We ran optB88-vdW on Cl6HfLi2 in #148 and found that its K0 is 21 GPa. We ran PET-MAD-S 1.6 (machine-learned potential) on GaLuO3 in #155 and found that its K0 is 185 GPa.